First-principles data

At the r2SCAN+rVV10 level, the band of the Hf-N stretch of N bonded to two C, Ge and Hf (mixed with the skeletal bend at N bonded to two C, Ge and Hf; skeletal bend at Ge bonded to three Ge and N; one mode per cell) at the reacting site after the step Hf(NMe2)4 → Hf(NMe2)3* + NMe2* on p(2×2) buckled-dimer reconstruction of clean Ge(100) (cell area 1.3 nm²) (remark: the product may have lower forms) shows an average length of the stretching bonds of 2.226 Å, a Cartesian spring constant between the bonded atoms along the internuclear axis of 7.8 eV/Å² and a weight of the assigned motion in the band of 35 %.
According to r2SCAN ΔSCF on r2SCAN+rVV10 geometries, an F atom (in C4F5; bonded to C; one of 4 alike) of reacted hexafluorobutadiene (split into C4F5 (on Ti) and F (on Ti)) on bare TiN(100) (coverage 0.86 per nm²) (remark: not checked against measurements; other products may be lower) has an initial-state part of the F 1s shift (relative to F bonded to C in gaseous C4F6, F-C 1.31 Å, after adding the adsorbate-free surface's work function) of -1.82 eV.
According to r2SCAN+rVV10, the band of the bend of OH bonded to two Zn (one mode per cell) at the reacting site after the step O-H* + WF6 → O-WF5* + HF on amorphous InGaZnO4 slab bearing 6.9 OH per square nanometer of surface (cell area 1.2 nm²) (remark: such values missed their lab check in r2SCAN+rVV10; one small patch, and a learned potential made the glass; the product may have lower forms) has a vibrational frequency in the harmonic approximation of 893 1/cm and a harmonic frequency of the deuterated isotopologue (D replacing H) of 670 1/cm.
According to ωB97X-D3(BJ), the gas-phase insertion transition state [GeH4···SiHCl]‡ leading to GeH3SiH2Cl (on the singlet potential energy surface) has a r_Ge–H (breaking bond) of 1.81 Å, a breaking-bond Ge-H MBO of 0.35, a d(Ge–Si) of the forming bond of 2.46 Å, a MBO of the forming Ge–Si bond of 0.70, a d(Si–H) of the forming bond of 1.68 Å and a MBO of the forming Si–H bond of 0.57.
According to binary-encounter-Bethe (BEB) theory on G0W0 levels//ωB97X-D3(BJ), gaseous SiCpCl2 (name: dichloro(cyclopentadienyl)silicon) (remark: not checked against measurements) has a total cross section for ionization by electron impact at 70 eV of 21.9 Å², a total cross section for ionization by electron impact at 100 eV of 20.9 Å², a total cross section for ionization by electron impact at 200 eV of 16.1 Å², a total cross section for ionization by electron impact at 500 eV of 9.26 Å² and a total cross section for ionization by electron impact at 1000 eV of 5.56 Å².
At the HSE06+D3(BJ) level, an S vacancy near the a-SiO2/monolayer-MoS2 interface (monolayer MoS2 side of interface 1, 1.5 Å in, site with 3 Mo neighbours) (remark: one site in one model; one charge is only metastable; a nearby site is lower; a lower state of another sort isn't counted; includes a wider rearrangement of the stack; not converged with the cell's size; a broken-symmetry spin state; this method missed its lab check) shows a defect level (-1/-2) above the valence band edge of monolayer MoS2 of 2.13 eV, an ε(-1/-2) below the CBM of monolayer MoS2 of -0.01 eV, a (-1/-2) charge transition level above the VBM of amorphous SiO2 of 4.83 eV and an E_c − E(-1/-2), amorphous SiO2 of 2.64 eV.
According to r2SCAN, amorphous GeSe with one added Na atom (charge state q = +1, electron chemical potential at midgap, average over the cells' most stable sites) (remark: not checked against measurements; a learned potential made the glass) has a dissolution energy relative to bulk Na of -1.78 eV and a solution energy (atomic Na reference) of -2.86 eV.
At the HSE06 ΔSCF on r2SCAN geometries level, the O atom (of those within 4 Å) whose 1s level changes most at an O vacancy holding one H (charge -1; with two electrons trapped on metals) in a-In–Ga–Zn–O with cation ratio In:Ga:Zn = 3:1:1 (remark: not checked against measurements; a learned potential made the glass; without the cell's charged background, about 0.2 eV higher per unit of positive charge; most sites may ionize in a larger cell; some sites aren't minima in HSE06; some sites include a lasting rearrangement of the glass; most sites are probably less stable than at charge +1) shows an O 1s BE shift vs. the defect-free film's O mean (average of 30 sites) of -0.44 eV, an O 1s chemical shift with respect to the average O 1s binding energy in the defect-free film, lowest of 30 sites of -1.56 eV, an O 1s chemical shift with respect to the average O 1s binding energy in the defect-free film, highest of 30 sites of 0.61 eV, a relative O 1s binding energy (O mean in the defect-free film set to zero), mean across the 3 sites with 2 In + 1 Ga coordination of 0.00 eV, a relative O 1s binding energy (O mean in the defect-free film set to zero), mean across the 3 sites with 2 In + 1 Zn coordination of -1.13 eV and an O 1s core-level shift (CLS) averaged over the 4 sites with 3 In as bonded neighbours and referenced to the mean O binding energy in the defect-free film of -0.64 eV.
At the r2SCAN+rVV10 on rev-vdW-DF2 geometries level, an ordered monolayer of the amine C12H27N (R-NH2 → RNH2*, R = dodecyl) on bare hexagonal La2O3(0001) (areal density 2.99 nm⁻², 2-molecule supercell) (remark: not checked against measurements) shows a ΔE_rxn per molecule (vs uncoated surface + gas, negative if favourable) of -1.67 eV.
According to HISS, Ba_Zr in monoclinic zirconium(IV) oxide (total magnetization (μB): 2 for q = +2, 1 for q = +1) (remark: the same atoms are lower as another defect) has a ΔQ (+2/+1) of 2.93 amu^½ Å and a largest atom displacement on changing charge state, +2/+1 of 0.20 Å.
At the r2SCAN ΔSCF on r2SCAN+rVV10 geometries level, a C atom (in C8H25N4Zr; bonded to 3 H and N; one of 8 alike) of reacted Zr(NMe2)4 (turned into C8H25N4Zr (with H from the slab, on O)) on amorphous Al2O3 with 7.2 OH per nm² (coverage 0.45 per nm²) (remark: its lab check passed, but had no case like this; one small patch, and a learned potential made the glass; the surface is metastable, as it has a lower form; other products may be lower) shows a C 1s core-level binding energy (CLBE, from the surface's pre-adsorption vacuum level, aligned to one measured peak) of 290.34 eV.
At the r2SCAN level, a nearest-neighbor Zn_Ga–Be_i pair in gallium mononitride (charge +1, Cs symmetry, local vibrational mode: the 7th highest of 7, in a phonon gap) (remark: its lab check passed, but had no case like this) shows a vibrational frequency in the harmonic approximation of 445 1/cm and a harmonic LVM frequency for ¹⁵N instead of ¹⁴N at one nitrogen located 1.75 Å from the defect beryllium of 439 1/cm.